| Compound | Space group | System | Theory | Result |
|---|---|---|---|---|
| WAg2Cu | I4/mmm | on the lattice of WRh2Cu | r2SCAN+SOC | density of states within about 0.2 eV of the Fermi level 0.679 states/eV per atom; mean Fermi velocity 2.912 10⁵ m/s |
| InAlTe3 | C2/m | - | HSE06+D3(BJ) | energy of formation -0.34 eV/atom |